DFT results

hexagonal Ba2ZrNbO6 (P-6m2) (gap: HSE06, wavelength: 589, thickness: 500) was studied in r2SCAN with independent particles and HSE06's gap, at long wavelengths, where its long-wave refractive index by independent particles equals 2.22 and its long-wave birefringence by independent particles equals 0.236.